DFT results

* monoclinic GeBiSbTe4 (C2/m, No. 12): optB86b-vdW (remark: doubtful: it includes the strain energy of another functional's geometry) energy of formation -0.15 eV/atom
* TiVO3 (R3c): LDA (remark: doubtful: it includes the strain energy of another functional's geometry) energy of formation -2.97 eV/atom